Crystal & Space group & System & Theory & Remark & Surface energy [J/m²] \\
\hline
FeCoAl & P3m1 & (0001) surface & r²SCAN & - & 2.33 \\
CsHoCdTe3 & Cmcm & (010) surface & r2SCAN+rVV10 & - & 0.29 \\
magnesium orthovanadate(12$\bar{3}$2) slab & R$\bar{3}$m & - & r²SCAN & perhaps lowered by a distortion & 1.19 \\
Rb$_{2}$PaF$_{7}$(11$\bar{1}$) slab & C2/c & - & r²SCAN & - & 0.24 \\
ZnNiGeO$_{4}$(001) slab & P4$_{1}$22 & - & r2SCAN+U & - & 1.28 \\
CuPt-ordered Ga$_{2}$AsP(01$\bar{1}$5) slab & R3m & - & r2SCAN+rVV10 & may be polar & 1.20 \\
dihafnium sulfide(10$\bar{1}$0) slab & P6$_{3}$/mmc & - & r2SCAN+rVV10 & - & 2.08 \\
LuCu$_{4}$In(20$\bar{2}$3) slab & P6$_{3}$mc & - & r²SCAN & - & 1.65 \\
SrMnAsF & P4/nmm & (113) surface & r²SCAN & may be polar & 0.97 \\
Aurivillius-phase barium bismuth tantalate(101) slab & I4/mmm & - & r²SCAN & - & 0.99 \\
Sb$_{3}$Se$_{2}$(100) slab & C2/m & - & r2SCAN+rVV10 & - & 0.25 \\
Ca$_{3}$Ni$_{4}$Si$_{4}$(310) slab & I$\bar{4}$3m & spin polarization neglected & r²SCAN & - & 1.36 \\
Nb$_{4}$CrSi$_{3}$(001) slab & I4/mcm & - & r²SCAN & - & 2.32 \\
Ti5Te4 & I4/m & (120) surface & PBEsol & - & 0.72 \\
orthorhombic tungsten hexafluoride(120) slab & - & - & r2SCAN+rVV10 & - & 0.14 \\
AgBi$_{3}$O$_{6}$(10$\bar{1}$) slab & P2/m & - & r²SCAN & - & 0.37 \\